Ca4O4Br3Cl (Cm)
functional: MACE-MPA-0+D3(BJ) (machine-learned potential)
E_form: -2.36 eV per atom

Hf2MgPd3 (P4/mmm)
functional: PBEsol
E_form: -0.66 eV per atom